First-principles data

Formula, Method, Remark, Result
the reaction SiCl2CH3* → SiClCH3* + Cl* on Mo(110), harmonic transition-state theory on RPBE//rev-vdW-DF2, further bonds break past the saddle, "log10 of the forward rate constant in s⁻¹ at 200 °C 12.2; log10 of the forward rate constant in s⁻¹ at 300 °C 12.3; log10 of the forward rate constant in s⁻¹ at 400 °C 12.4; 300 °C reverse rate constant per site at unit coverages, log10(k/s⁻¹) 8.6"
CH3CH(CH3)CH2CH(CH3)CH3(ads) → CH3CH(CH3)CH2C(CH3)CH3(ads) + H(ads) on the Ru(10-11) surface, harmonic transition-state theory on optB88-vdW//rev-vdW-DF2, the same calculation in rev-vdW-DF2 missed its lab check on barriers, "log10 of the forward rate constant in s⁻¹ at 200 °C 6.3; log10 of the forward rate constant in s⁻¹ at 300 °C 7.5; log10 of the forward rate constant in s⁻¹ at 400 °C 8.3; 300 °C reverse rate constant per site at unit coverages, log10(k/s⁻¹) 6.9; base-10 logarithm of the reactive sticking coefficient at 300 °C -1.5"